free pair of neutral rhenium and platinum atoms, lowest electronic state found, spin-unrestricted by scalar-relativistic r2SCAN -> ⟨S²⟩ value at R = 1.6 Å 0.80, ⟨S²⟩ value at R = 1.8 Å 8.79, ⟨S²⟩ value at R = 2 Å 8.80, ⟨S²⟩ value at R = 2.2 Å 8.80
a free-standing (100) film of 6 cation layers cut from antipolar orthorhombic (Pbca) ZrO2, indexed on a 10.1 × 5.3 × 5.1 Å cell, with 1 HCl taken up on each face per 27 Å² cell by one-shot HSE06 on r2SCAN+rVV10 orbitals and geometries (remark: not checked against measurements) -> E<sub>surf</sub> (mean of both faces, relative to the crystal and free HCl at 0 K) 0.65 J/m^2, E<sub>rel</sub> w.r.t. monoclinic P21/c bulk and HCl(g) at 0 K 235.9 meV per cation, energy of the parent bulk crystal relative to the bulk monoclinic (P21/c) phase 54.5 meV per cation, adsorption energy per HCl relative to the bare film (negative if favorable) -1.843 eV
gas-phase reaction Hf(CH3O)3Cp + HOSiH2OSiH2OH → Hf(OSiH2OSiH2OH)(CH3O)3 + CpH, second reactant: a molecular model of a pair of neighbouring silanols; surface modeled: silica by transition-state theory with Eckart tunneling on PBE0-D3(BJ)//ωB97X-D3(BJ) (remark: not checked against measurements; a proton relay through the neighboring OH wasn't searched, and can be far lower; another of the model's groups binds in the highest saddle, which may lie too low) -> log10 of the high-pressure-limit rate constant (cm³ molecule⁻¹ s⁻¹) at 100 °C -16.3, log10 of the high-pressure-limit rate constant (cm³ molecule⁻¹ s⁻¹) at 200 °C -16.5, log10 of the high-pressure-limit rate constant (cm³ molecule⁻¹ s⁻¹) at 300 °C -16.5, log10 of the high-pressure-limit rate constant (cm³ molecule⁻¹ s⁻¹) at 400 °C -16.5
clean Mo(110), ordered monolayer of the alcohol C18H38O (R-OH → RO* + ½ H2, R = octadecyl), 4.77 molecules per nm², 1 per cell by r2SCAN+rVV10 on rev-vdW-DF2 geometries (remark: not checked against measurements) -> ΔE<sub>rxn</sub> per molecule (vs uncoated surface + gas, negative if favourable) -3.23 eV, work function of the surface without the monolayer 4.76 eV
gas-phase dissociative electron attachment e⁻ + InMe(O2CH) → InMe + O2CH⁻ by CCSD(T)//ωB97X-D3(BJ) (remark: not checked against measurements) -> thermochemical threshold at 0 K -0.49 eV
Ir(acac)2* + O* → Ir(CH<sub>3</sub>C(O)CC(CH<sub>3</sub>)O)(acac)* + OH* on Ir(111), acac: acetylacetonate by optB88-vdW//rev-vdW-DF2 (remark: this method puts whole depositions too far uphill) -> Δ<sub>r</sub>E for separately adsorbed species -0.29 eV
wurtzite ZnO (P63mc), Se on O's site, neutral, 1e20 defects/cm³ by HSE06 (partly with r2SCAN force constants) + T-matrix and Boltzmann transport (remark: the same calculation in r2SCAN missed its lab check) -> average inverse relaxation time for phonon-defect scattering at 1.5 THz (mass term only) 0.84 ns⁻¹, average inverse relaxation time for phonon-defect scattering at 2 THz (mass term only) 3.2 ns⁻¹, average inverse relaxation time for phonon-defect scattering at 3 THz (mass term only) 19 ns⁻¹, average inverse relaxation time for phonon-defect scattering at 4 THz (mass term only) 11 ns⁻¹
hafnium silicon selenide (P4/nmm, No. 129), r2SCAN structure by r2SCAN meta-GGA -> G/A (ballistic) across (001) 0.0771 ×10¹⁵ S/m², G/A (ballistic) across (100) 0.303 ×10¹⁵ S/m², G/A (ballistic) across (110) 0.275 ×10¹⁵ S/m², G/A (ballistic) across (101) 0.287 ×10¹⁵ S/m², G/A (ballistic) across (111) 0.267 ×10¹⁵ S/m²